Task: estimate the r²SCAN result for tungsten carbide [P-6m2] (WC-type phase, compressed in the [10-10] direction under uniaxial stress conditions).
Answer: W-C bond length (most elongated or least shortened bond) under a compressive strain of 0% 2.199 angstrom, W-C bond length (most elongated or least shortened bond) under a compressive strain of 0.8% 2.199 angstrom, W-C bond length (most elongated or least shortened bond) under a compressive strain of 2% 2.198 angstrom, W-C bond length (most elongated or least shortened bond) under a compressive strain of 4% 2.198 angstrom, W-C bond length (most elongated or least shortened bond) under a compressive strain of 6% 2.198 angstrom and W-C bond length (most elongated or least shortened bond) under a compressive strain of 8% 2.200 angstrom